formula & space group & case & theory & remark & result \\
\hline
ZrNb2C3 & Immm, #71 & neutral N interstitial defect, 30-atom cell, from the pure elements & SCAN+rVV10 & doubtful: it includes the strain energy of another functional's geometry & energy of formation 2.79 eV \\
Pd6CuGa & P4/mmm, #123 & neutral N interstitial defect, 32-atom cell & SOGGA & doubtful: the cells may differ in a second way, such as a distortion that only some of them made, so their differences needn't come from the stated change & density of electronic states g(E) within roughly 0.4 eV on either side of the Fermi level 0.882 states/eV per atom \\
Mg2Au3Bi & P4/mmm, #123 & - & PET-OMat-S (machine-learned potential) & - & compression modulus 79 GPa \\
Mg6In2N & P4/mmm, #123 & Al-on-In substitution, 1 in 8 & r2SCAN & - & a-axis lattice constant 4.402 Å; unit-cell parameter c 8.780 Å; average distance from the dopant site to its 12 nearest neighbors 3.081 Å; lattice volume change on a per-atom basis -0.671 % \\